Computed values

According to DFT-PBEsol, Ba3Sr (Cmcm) has a volume of 56.3 Å³/atom.
At the DFT-r2SCAN level, Zn12Si5GeO24 (P1) shows a volume of 12.5 Å³/atom.
According to r2SCAN+D3(BJ), Sc2InS (R-3m, no. 166) has a volume of 20.5 Å³/atom.
At the r2SCAN+D3(BJ) level, Ag2Zn2TeO6 (C2/m, no. 12) shows a volume of 13.6 Å³/atom.
At the DFT-PBEsol level, In2TeMoO8 (Cmmm, no. 65) shows a volume of 12.5 Å³/atom.
According to DFT-r2SCAN, Au7In6Sb2 (P-3m1, no. 164) has a volume of 23.2 Å³/atom.
At the PET-OMAD-S (machine-learned potential) level, Mg2Ir3Zn6 (C2/m, no. 12) shows a volume of 14.1 Å³/atom.
At the SevenNet-0 (machine-learned potential) level, Ca4PbO5 (I4, no. 79) shows a volume of 15.1 Å³/atom.
According to DFT-PBEsol, HgZnSe2 (Pmn21, no. 31) has a volume of 25.5 Å³/atom.
At the DFT-PBEsol level, Ba3PbCu4Te8 (I4mm, no. 107) shows a volume of 29.1 Å³/atom.
According to MACE-MPA-0 (machine-learned potential), YNpH4 (P4/mmm, no. 123) has a volume of 12.1 Å³/atom.
At the r2SCAN+D3(BJ) level, TiF (R-3m, no. 166) shows a volume of 12.9 Å³/atom.